| Crystal | Space group | System | Method | Superconducting temperature by anisotropic Eliashberg theory in r2SCAN, with any correction for spin-orbit coupling [K] |
|---|---|---|---|---|
| Sc3Ni4Si4 | Immm | - | anisotropic Eliashberg theory in r2SCAN | 0.0 |
| scandium titanium nitride (Sc₄TiN₅) | C2/m, monoclinic | spin-orbit: if heavy | anisotropic Eliashberg theory in r2SCAN | 0.6 |
| Rh₃Cu intermetallic | I4/mmm, tetragonal | - | anisotropic Eliashberg theory in r2SCAN | 0.2 |
| Sc₄RuAl₃ intermetallic | P4/mmm, tetragonal | - | anisotropic Eliashberg theory in r2SCAN | 0.0 |
| Sr₂Ni₃ intermetallic | Cmce, orthorhombic | - | anisotropic Eliashberg theory in r2SCAN | 0.0 |
| Ag₃Ca₃P₂Si | P6̄2m, hexagonal | - | anisotropic Eliashberg theory in r2SCAN | 0.0 |
| TiNb2C2 | C2/c | - | anisotropic Eliashberg theory in r2SCAN | 6.3 |
| TiZnAl2 | P4/mmm | - | anisotropic Eliashberg theory in r2SCAN | 0.0 |